Calculated properties

Calculations on a trigonal Ni₁₀SnP₃(0001) slab (space group P-3m1) with RPBE yield an adsorption energy of OH calculated with the RPBE functional of -0.36 eV, a Cl adsorption energy (RPBE) of -1.20 eV and a RPBE ΔΔE_ads (Cl − OH) of -0.841 eV.
With RPBE, we obtain for cubic Ta₃In (space group Pm-3n) (slab: large) an adsorption energy of OH calculated with the RPBE functional of -1.67 eV, an adsorption energy of OOH calculated with the RPBE functional of 2.04 eV and an E_ads(OH) − E_ads(OOH) (RPBE) of -3.711 eV.
Calculations on the (110) surface of B2 YZn (space group Pm-3m) with RPBE yield an adsorption energy of OH calculated with the RPBE functional of -2.12 eV, a Cl adsorption energy (RPBE) of -2.55 eV and a RPBE ΔΔE_ads (Cl − OH) of -0.431 eV.
Calculations on an orthorhombic YZn₃(001) slab (space group Pnma) with RPBE yield an adsorption energy of OH calculated with the RPBE functional of -1.50 eV, a Cl adsorption energy (RPBE) of -2.27 eV and a RPBE ΔΔE_ads (Cl − OH) of -0.774 eV.
Calculations on a β-Ag₂Se(101) slab with RPBE (remark: relaxed again to a volume 10% larger than its try's) yield an adsorption energy of OH calculated with the RPBE functional of 1.43 eV.
With RPBE, we obtain for a tetragonal AcCu₂Zn₉(210) slab (space group I4₁/amd) an adsorption energy of OH calculated with the RPBE functional of -1.11 eV, a Cl adsorption energy (RPBE) of -1.89 eV and a RPBE ΔΔE_ads (Cl − OH) of -0.776 eV.
With RPBE, we obtain for a cubic Pt₃O₄(100) slab (space group Pm-3n) an adsorption energy of OH calculated with the RPBE functional of 0.90 eV, an adsorption energy of OOH calculated with the RPBE functional of 4.24 eV and an E_ads(OH) − E_ads(OOH) (RPBE) of -3.339 eV.
Calculations on a tetragonal Hf₂Sb₃Te(001) slab (space group P4mm) with RPBE yield an adsorption energy of OH calculated with the RPBE functional of -0.56 eV.
Calculations on an orthorhombic Cr₅Si(100) slab (space group Cmmm) (slab: large) with RPBE yield an adsorption energy of OH calculated with the RPBE functional of -1.275 eV.
Calculations on orthorhombic Mg₄Hg₃In (space group Pmmm) with RPBE (remark: relaxed again to a volume 9% larger than its try's) yield an adsorption energy of OH calculated with the RPBE functional of -1.04 eV, a Cl adsorption energy (RPBE) of -1.49 eV and a RPBE ΔΔE_ads (Cl − OH) of -0.45 eV.
Calculations on orthorhombic La₂IrCu₃ (space group Pmmn) with RPBE yield an adsorption energy of OH calculated with the RPBE functional of -1.26 eV.
Calculations on the (001) surface of YNiAl5 (space group P4/mmm) (slab: large) with RPBE yield an adsorption energy of OH calculated with the RPBE functional of -1.21 eV.
Calculations on the (11-3) surface of TiNi3Si2 (space group C2/m) with RPBE yield an adsorption energy of OH calculated with the RPBE functional of -0.83 eV, a Cl adsorption energy (RPBE) of -1.48 eV and a RPBE ΔΔE_ads (Cl − OH) of -0.654 eV.